DFT results

According to r2SCAN+rVV10, anti-Ruddlesden-Popper Ba₄Sb₂O (space group I4/mmm, No. 139) (remark: has imaginary modes) has a phonon ω_min (imaginary modes negative) of -81 1/cm, a phonon cutoff frequency of 362 1/cm and a highest longitudinal-optic mode frequency at the Brillouin zone centre of 260 1/cm.
According to r2SCAN+rVV10, TlBr₂F (space group C2/m, No. 12) (remark: has imaginary modes) has a phonon ω_min (imaginary modes negative) of -11 1/cm, a phonon cutoff frequency of 385 1/cm and a highest longitudinal-optic mode frequency at the Brillouin zone centre of 385 1/cm.
At the r2SCAN+rVV10 level, PbSO4 (space group Pnma) (remark: has imaginary modes) shows a phonon ω_min (imaginary modes negative) of -23 1/cm and a phonon cutoff frequency of 1251 1/cm.
At the r²SCAN level, La₂GeRuO₈ (space group C2, No. 5) (remark: has imaginary modes) shows a phonon ω_min (imaginary modes negative) of -82 1/cm, a phonon cutoff frequency of 797 1/cm and a highest longitudinal-optic mode frequency at the Brillouin zone centre of 795 1/cm.
At the r2SCAN+rVV10 level, IrS₂O₈ (space group C2/m, No. 12) (remark: has imaginary modes) shows a phonon ω_min (imaginary modes negative) of -382 1/cm.
At the r2SCAN+rVV10 level, Pr₄K₂O₂Cl₉ (space group P2₁/m, No. 11) (remark: has imaginary modes) shows a phonon ω_min (imaginary modes negative) of -15 1/cm and a phonon cutoff frequency of 530 1/cm.
At the r²SCAN level, Cu₄SrAs₂ (space group R3̄m, No. 166) (remark: has imaginary modes) shows a phonon ω_min (imaginary modes negative) of -44 1/cm and a phonon cutoff frequency of 220 1/cm.
According to r²SCAN, rock-salt LaN (space group Fm-3m) (remark: has imaginary modes) has a phonon ω_min (imaginary modes negative) of -196 1/cm.
According to r²SCAN, iridium diboride (space group Pmmn, No. 59) (remark: has imaginary modes) has a phonon ω_min (imaginary modes negative) of -54 1/cm and a phonon cutoff frequency of 827 1/cm.
At the r²SCAN level, lanthanum hafnate (space group Cmc2₁, No. 36) (remark: has imaginary modes) shows a phonon ω_min (imaginary modes negative) of -99 1/cm, a phonon cutoff frequency of 827 1/cm and a highest longitudinal-optic mode frequency at the Brillouin zone centre of 786 1/cm.
At the r2SCAN+U level, FeSr₄SbO₈ (space group Cmmm, No. 65) (remark: has imaginary modes) shows a phonon ω_min (imaginary modes negative) of -18 1/cm and a phonon cutoff frequency of 780 1/cm.
According to r²SCAN, potassium hexafluorotitanate (space group Fm3̄m, No. 225) (remark: has imaginary modes) has a phonon ω_min (imaginary modes negative) of -32 1/cm, a phonon cutoff frequency of 677 1/cm and a highest longitudinal-optic mode frequency at the Brillouin zone centre of 677 1/cm.